## La5P4Sb (C2/m), neutral La vacancy (next to 5 P and 1 Sb), 30-atom cell, from the pure elements
BLYP results
remark: doubtful: it includes the strain energy of another functional's geometry
formation energy: 6.04 eV

## rhombohedral ordered Ga0.25Al0.75P0.5As0.5 (R3m), neutral antisite phosphorus on the aluminum sublattice (P_{Al}) (next to 3 As and 1 P), 32-atom supercell, referenced to the pure elements
DFT (PBEsol) results
formation energy: 2.48 eV

## In3GaP4 (R3m), neutral Ga vacancy (site 1 of 2), 48-atom cell, from the pure elements
SevenNet-l3i5+D3(BJ) (machine-learned potential) results
formation energy: 3.33 eV

## TlSbTeO6 (P312), neutral Tl interstitial, 27-atom cell, from the pure elements
SevenNet-0 (machine-learned potential) results
formation energy: 0.06 eV

## monoclinic ordered Ge0.5Si5.5C (Cm), neutral missing silicon atom (v_{Si}) (site 11 of 11), 28-atom supercell, referenced to the pure elements
SevenNet-l3i5 (machine-learned potential) results
formation energy: 2.05 eV

## cubic Mg-Y-Pt compound MgYPt2 (Fm-3m), neutral missing yttrium atom (v_{Y}), 32-atom supercell, referenced to the pure elements
PET-MAD-S 1.6 (machine-learned potential) results
formation energy: 3.57 eV

## orthorhombic cadmium mercury zinc selenide CdHg2Zn3Se6 (Pmm2), neutral missing mercury atom (v_{Hg}) (site 2 of 2), 24-atom supercell, referenced to the pure elements
r2SCAN+SOC results
formation energy: 2.55 eV

## monoclinic lanthanum yttrium lutetium oxide La2YLuO6 (P2_1/c), neutral antisite lutetium on the yttrium sublattice (Lu_{Y}), 40-atom supercell, referenced to the pure elements
SevenNet-l3i5 (machine-learned potential) results
formation energy: -0.48 eV

## tetragonal barium gold gallium germanide Ba2AuGa3Ge4 (P-4m2), neutral antisite gold on the gallium sublattice (Au_{Ga}) (5-fold site), 40-atom supercell, referenced to the pure elements
rev-vdW-DF2 results
remark: doubtful: it includes the strain energy of another functional's geometry
formation energy: -0.59 eV

## tetragonal actinium zinc vanadium nitride AcZn2VN4 (I-42m), neutral antisite zinc on the nitrogen sublattice (Zn_{N}), 32-atom supercell, referenced to the pure elements
PET-OMat-S (machine-learned potential) results
formation energy: 3.80 eV

## Ba3Zn4Si4 (Immm), neutral Zn vacancy (3-fold site), 33-atom cell, from the pure elements
AM05 results
remark: doubtful: it includes the strain energy of another functional's geometry
formation energy: 1.17 eV

## hexagonal Y-Ni-Pb compound Y5NiPb3 (P6_3/mcm), neutral missing lead atom (v_{Pb}), 36-atom supercell, referenced to the pure elements
BLYP results
remark: doubtful: it includes the strain energy of another functional's geometry
formation energy: 2.31 eV

## trigonal Zr-Mn-Ga compound Zr3Mn8Ga (P3m1), neutral missing zirconium atom (v_{Zr}) (next to 1 Ga, 12 Mn and 3 Zr), 36-atom supercell, referenced to the pure elements
HSE06 hybrid DFT results
remark: doubtful: it includes the strain energy of another functional's geometry
formation energy: -0.11 eV

## monoclinic Ba-Sr-Ca compound Ba2Sr3Ca4 (C2/m), neutral missing calcium atom (v_{Ca}) (next to 2 Ba, 4 Ca and 6 Sr), 36-atom supercell, referenced to the pure elements
PET-OMAD-S (machine-learned potential) results
formation energy: 0.82 eV

## rhombohedral Ni-Cu-Al compound Ni2CuAl2 (R3m), neutral antisite nickel on the copper sublattice (Ni_{Cu}), 35-atom supercell, referenced to the pure elements
HSE06 hybrid DFT results
remark: doubtful: it includes the strain energy of another functional's geometry
formation energy: -0.19 eV

## rhombohedral Na3GaF6 (sodium hexafluorogallate) (R-3), neutral fluorine self-interstitial (F_{i}), 30-atom supercell, referenced to the pure elements
r2SCAN-L results
remark: doubtful: it includes the strain energy of another functional's geometry
formation energy: 0.55 eV